According to HSE06, N2S3O2 [C2/c, #15] has a theoretical band gap Eg of 2.15 eV.
At the DD-RSH-CAM with spin-orbit coupling level, CsAu3S2 [R-3m] shows a theoretical band gap Eg of 3.29 eV.
According to GW (G₀W₀@r2SCAN), K2PdBr6 [Fm-3m] (start: r²SCAN) has a theoretical band gap Eg of 2.02 eV.
At the r2SCAN level, Cs2PbF6 [Fm-3m] shows a theoretical band gap Eg of 4.63 eV.
At the r2SCAN level, Sc2BeGa [Fm-3m, #225] shows a theoretical band gap Eg of 0.00 eV.
According to HSE06, BiCdS2Cl [Pnma] has a theoretical band gap Eg of 2.83 eV.
At the r2SCAN+U level, LiNiFe2F7 [P-1, #2] shows a theoretical band gap Eg of 2.61 eV.
According to HSE06, NaBiGe2O6 [R3, #146] has a theoretical band gap Eg of 2.80 eV.
At the HSE06 level, ordered Rb1.5Li0.5S [Ibam, #72] shows a theoretical band gap Eg of 3.00 eV.
At the r2SCAN level, RbCa(NH2)3 [C2/c, #15] shows a theoretical band gap Eg of 2.59 eV.
According to HSE06, CsBiO2 [C2/c] has a theoretical band gap Eg of 3.35 eV.
At the HSE06 level, Li7Mg3Si2 [P-3m1] shows a theoretical band gap Eg of 0.00 eV.